Computed values

transition-state theory with Eckart tunneling on ωB97M-V//ωB97X-D3(BJ) run on the gas-phase ligand exchange Ti(N(CH3)2)3Cp + AlCl3 → Ti(N(CH3)2)3Cl + AlCpCl2 (remark: not checked against measurements; a lower saddle may exist; a far lower saddle may exist; the pair may be trapped as a complex; another path may be far faster) finished: log10 of the fraction of collisions leading to reaction at 100 °C (high-pressure limit) = -7.2, log10 of the fraction of collisions leading to reaction at 200 °C (high-pressure limit) = -7.1, log10 of the fraction of collisions leading to reaction at 300 °C (high-pressure limit) = -7.0, log10 of the fraction of collisions leading to reaction at 400 °C (high-pressure limit) = -6.9
transition-state theory with Eckart tunneling on ωB97M-V//ωB97X-D3(BJ) run on the gas-phase ligand exchange Sn(CH3)4 + AlCl3 → Sn(CH3)3Cl + Al(CH3)Cl2 (remark: not checked against measurements; overstated, as the saddle lies below the reactants) finished: log10 of the fraction of collisions leading to reaction at 100 °C (high-pressure limit) = -6.0, log10 of the fraction of collisions leading to reaction at 200 °C (high-pressure limit) = -5.8, log10 of the fraction of collisions leading to reaction at 300 °C (high-pressure limit) = -5.7, log10 of the fraction of collisions leading to reaction at 400 °C (high-pressure limit) = -5.6
transition-state theory with Eckart tunneling on ωB97M-V//ωB97X-D3(BJ) run on gas-phase protolysis Nb((CH3)3CN)(N(CH3)2)3 + (CH3)2NNH2 → Nb(CH3N(CH3)NH)((CH3)3CN)(N(CH3)2)2 + HN(CH3)2 (remark: this method missed its lab check on rates) finished: log10 of the fraction of collisions leading to reaction at 100 °C (high-pressure limit) = -9.7, log10 of the fraction of collisions leading to reaction at 200 °C (high-pressure limit) = -9.3, log10 of the fraction of collisions leading to reaction at 300 °C (high-pressure limit) = -8.9, log10 of the fraction of collisions leading to reaction at 400 °C (high-pressure limit) = -8.6
transition-state theory with Eckart tunneling on ωB97M-V//ωB97X-D3(BJ) run on ZrF4 + SiCl3 → ZrF3 + SiCl3F (abstraction, gas phase) (remark: not checked against measurements) finished: log10 of the fraction of collisions leading to reaction at 100 °C (high-pressure limit) = -7.5, log10 of the fraction of collisions leading to reaction at 200 °C (high-pressure limit) = -7.0, log10 of the fraction of collisions leading to reaction at 300 °C (high-pressure limit) = -6.7, log10 of the fraction of collisions leading to reaction at 400 °C (high-pressure limit) = -6.4
transition-state theory with Eckart tunneling on ωB97M-V//ωB97X-D3(BJ) run on insertion channel of the gas-phase GeH2 + Si(CH3)4 reaction leading to CH3GeH2Si(CH3)2CH3 (remark: this method missed its lab check on rates; may be far slower at low pressure) finished: log10 of the fraction of collisions leading to reaction at 100 °C (high-pressure limit) = -15.1, log10 of the fraction of collisions leading to reaction at 200 °C (high-pressure limit) = -12.9, log10 of the fraction of collisions leading to reaction at 300 °C (high-pressure limit) = -11.4, log10 of the fraction of collisions leading to reaction at 400 °C (high-pressure limit) = -10.4
transition-state theory with Eckart tunneling on ωB97M-V//ωB97X-D3(BJ) run on homogeneous gas-phase step Rh(Me-amd)(CO)2 + NH2 ⟶ Rh(CH3NC(CH2)NCH3)(CO)2 + NH3, with Me-amd = N,N'-dimethylacetamidinate, Me-amd: N,N'-dimethylacetamidinate (remark: not checked against measurements) finished: log10 of the fraction of collisions leading to reaction at 100 °C (high-pressure limit) = -7.9, log10 of the fraction of collisions leading to reaction at 200 °C (high-pressure limit) = -7.3, log10 of the fraction of collisions leading to reaction at 300 °C (high-pressure limit) = -6.8, log10 of the fraction of collisions leading to reaction at 400 °C (high-pressure limit) = -6.4
transition-state theory with Eckart tunneling on ωB97M-V//ωB97X-D3(BJ) run on vapor-phase oxidative addition (OA) step IrCl(CO)3 + CH4 → IrH(CH3)Cl(CO)3 (remark: this method missed its lab check on rates; may be far slower at low pressure) finished: log10 of the fraction of collisions leading to reaction at 100 °C (high-pressure limit) = -23.1, log10 of the fraction of collisions leading to reaction at 200 °C (high-pressure limit) = -19.0, log10 of the fraction of collisions leading to reaction at 300 °C (high-pressure limit) = -16.3, log10 of the fraction of collisions leading to reaction at 400 °C (high-pressure limit) = -14.3
transition-state theory with Eckart tunneling on ωB97M-V//ωB97X-D3(BJ) run on vapor-phase oxidative addition (OA) step RhCl(CO)2 + H2S → RhH(SH)Cl(CO)2 (remark: this method missed its lab check on rates; overstated, as the saddle lies below the reactants; may be far slower at low pressure) finished: log10 of the fraction of collisions leading to reaction at 100 °C (high-pressure limit) = -1.3, log10 of the fraction of collisions leading to reaction at 200 °C (high-pressure limit) = -2.0, log10 of the fraction of collisions leading to reaction at 300 °C (high-pressure limit) = -2.4, log10 of the fraction of collisions leading to reaction at 400 °C (high-pressure limit) = -2.7